Q: What does r2SCAN+rVV10 give for the band of the Si-H stretch of SiH2 bonded to Cl and Si (2 modes per cell) at the reacting site before the step SiH2Cl* → SiH* + HCl(g) (at two bonded surface atoms (Si-SiH2Cl and Si-H)) on Si(110) covered with hydrogen except at the reacting site (A_cell = 1.3 nm²)?
A: The mean internuclear distance r of the bonds taking part in the stretch is 1.481 Å and the Cartesian interatomic force constant along the bond is 17.0 eV/Å².